DFT results

baddeleyite-type hafnium oxide, sulfur-fluorine pair (S_O–F_i), charge 0, spin 1/2, on the O site with 3 Hf at a mean 2.08 Å, about C1 symmetry, nucleus: Hf with 7 O at 2.10 to 2.25 Å and 1 S at 2.55 Å, 2.55 Å from the atom with the most spin by DD-PBE0 on HSE06 geometries (remark: this charge is never the stable one; the isotropic part lacks core polarization) → isotropic ¹⁷⁷Hf hyperfine coupling a -11.1 MHz, axial ¹⁷⁷Hf hyperfine coupling b (A∥ = a + 2b) 0.58 MHz